Computed values

ωB97X-D3(BJ) run on gas-phase ligand-exchange reaction ReF₆ + Zn(C₂H₅)₂ → Re(C₂H₅)F₅ + Zn(C₂H₅)F finished: reaction entropy at 298 K and 1 bar = 3.8 J/(mol K), zero-point contribution to the reaction enthalpy = 5.2 kJ/mol
ωB97X-D3(BJ) run on the gas-phase insertion WBr5 + SiHCl → W(SiHBrCl)Br4 (remark: the bond is only partly broken in the product) finished: reaction entropy at 298 K and 1 bar = -178.0 J/(mol K), zero-point contribution to the reaction enthalpy = 11.4 kJ/mol
PBE0-D3(BJ) run on gas-phase reaction Sc(OMe)3 + NH3 → Sc(NH2)(OMe)2 + MeOH (remark: not checked against measurements) finished: reaction entropy at 298 K and 1 bar = 16 J/(mol K)
ωB97X-D3(BJ) run on the gas-phase insertion SiBr4 + SiHCl → SiHBrClSiBr3 finished: reaction entropy at 298 K and 1 bar = -151.0 J/(mol K), zero-point contribution to the reaction enthalpy = 10.7 kJ/mol
ωB97X-D3(BJ) run on formation of SiHCl₂SiCl₃ from SiCl₄ and SiHCl via gas-phase insertion finished: reaction entropy at 298 K and 1 bar = -150.1 J/(mol K), zero-point contribution to the reaction enthalpy = 10.3 kJ/mol
ωB97X-D3(BJ) run on gas-phase ligand transfer Sc(N(CH₃)₂)3 + BH₃ -> ScH(N(CH₃)₂)2 + BH₂N(CH₃)₂ finished: reaction entropy at 298 K and 1 bar = 12.9 J/(mol K), zero-point contribution to the reaction enthalpy = 7.4 kJ/mol
ωB97X-D3(BJ) run on gas-phase protolysis WH(CH3O)Cp2 + CH3OH → W(CH3O)2Cp2 + H2 finished: reaction entropy at 298 K and 1 bar = -56.4 J/(mol K), zero-point contribution to the reaction enthalpy = -18.5 kJ/mol
ωB97X-D3(BJ) run on NiCl₂(g) + CH₃C(O)OH(g) → Ni(CH₃C(O)O)Cl(g) + HCl(g) finished: reaction entropy at 298 K and 1 bar = -1.4 J/(mol K), zero-point contribution to the reaction enthalpy = -13.1 kJ/mol
ωB97X-D3(BJ) run on the gas-phase protolysis MoHCp(CO)3 + HI → MoCpI(CO)3 + H2 finished: reaction entropy at 298 K and 1 bar = -33.1 J/(mol K), zero-point contribution to the reaction enthalpy = -4.3 kJ/mol
ωB97X-D3(BJ) run on gas-phase abstraction TiCpCl3 + GeH3 → TiCpCl2 + GeH3Cl finished: reaction entropy at 298 K and 1 bar = 4.7 J/(mol K), zero-point contribution to the reaction enthalpy = 5.5 kJ/mol
ωB97X-D3(BJ) run on protolytic elimination of HF from GaF₃ + HBr to form GaBrF₂ in the gas phase finished: reaction entropy at 298 K and 1 bar = 6.3 J/(mol K), zero-point contribution to the reaction enthalpy = 5.3 kJ/mol
ωB97X-D3(BJ) run on gas-phase ligand exchange SiH₂(OCH₃)₂ + SiH₄ → 2 SiH₃OCH₃ finished: reaction entropy at 298 K and 1 bar = 28.9 J/(mol K), zero-point contribution to the reaction enthalpy = 1.5 kJ/mol